First-principles data

DFT (PBE) run on CoCu (space group P-3m1, no. 164) finished: energy of formation = 0.06 eV per atom